Q: What does PBEsol+D3 give for the AsBr6KLi2(11-20) surface (R-3) (10.0 Å slab)?
A: The EA is 4.14 eV.

Task: estimate the DFT-LDA result for a substitutional gallium impurity at the aluminum site (Ga_Al) (next to 1 Ag, 6 Al and 5 Cu) in Ag3Al5Cu2 (Cm) (1 out of 15) (remark: doubtful: it includes the strain energy of another functional's geometry).
Answer: energy of substitution 0.13 eV

Q: What does HSE06 hybrid DFT give for S substituting for Se (site 1 of 2) in Y4AsSe3 (Cmmm) (1 in 12) (remark: doubtful: it includes the strain energy of another functional's geometry)?
A: The energy of substitution is -0.22 eV.

Q: What does DFT-LDA give for NiAgBi2 (P-3m1)?
A: The calculated band gap is 0.00 eV.

Task: estimate the MACE-MPA-0 (machine-learned potential) result for Ag2Co3Cu3 (P3m1).
Answer: G_H 45.46 GPa, Young's modulus E in the Hill approximation 122.1 GPa, C11 218.1 GPa, C12 117.7 GPa, C13 71.08 GPa and C33 213.2 GPa

Q: What does MGGAC give for CoIn2NiSb2 (R3m)?
A: The density of states within about 0.2 eV of the Fermi energy is 0.283 states/eV per atom.

Task: estimate the r2SCAN meta-GGA result for a (110) slab of AlGaGe (~11 Å thick, indexed on the ordered crystal's axes, outermost Al replaced by Mg).
Answer: calculated band gap 0.00 eV

Task: estimate the OFR2 result for In substituting for Sb in Y5Sb3 (P63/mcm) (1 in 12) (remark: doubtful: it includes the strain energy of another functional's geometry).
Answer: energy of substitution 1.31 eV